Computed values

Formula	Case	Theory	Remark	Partial charge of the attacked carbon from Bader analysis [e]	Atoms-in-molecules charge of the double bond's other C [e]	net Bader charge on the reacting molecule's Br [e]	Partial charge (Bader) on the transferred H [e]
hydrogenated amorphous carbon (a-C:H) with 36% H (modelled as C96H54)	reaction C=C + HBr → C(Br)-CH of one molecule with one C=C bond, at one 1.34 Å bond picked as typical, with the attacked C bonded to 1 H and 2 C, and the double bond's other C to 3 C at angles of 114° and 123° to the bond, in the product	r²SCAN+rVV10	the glass is a bond-switching model	-0.03	0.08	-0.15	0.00